CdC4N2H4Cl2 (No. 12), (100) surface plane, 5.8 Å thick film by MS-B86bl (remark: doubtful: it includes the strain energy of another functional's geometry) -> specific surface energy -0.01 J/m^2
Mn1 Mo2 V6 (No. 12), (010) surface plane, 4.3 Å thick film by WC (remark: doubtful: it includes the strain energy of another functional's geometry) -> specific surface energy 3.07 J/m^2
Y2PdGa (Fm-3m), (110) surface, 5.0 Å film by DFT-PBEsol -> specific surface energy 1.09 J/m^2
Au2 Mg1 Sc1 Si2 (No. 187), (11-20) surface plane, 6.3 Å thick film by PET-OMat-S (machine-learned potential) -> specific surface energy 1.22 J/m^2
As1 Li2 Na1 O4 (No. 31), (010) surface plane, 10.4 Å thick film by TM (remark: doubtful: it includes the strain energy of another functional's geometry) -> specific surface energy 0.53 J/m^2
V3B4 (Immm), (010) surface, 4.5 Å film by DFT (LDA) (remark: doubtful: it includes the strain energy of another functional's geometry) -> specific surface energy 4.68 J/m^2
Ag1 O2 Tl1 (No. 166), (11-20) surface plane, 3.4 Å thick film by r2SCAN+D4 -> specific surface energy 0.66 J/m^2
Al1 Ga1 S1 Se2 (No. 9), (010) surface plane, 23.0 Å thick film by PET-OMAD-S (machine-learned potential) -> specific surface energy 0.36 J/m^2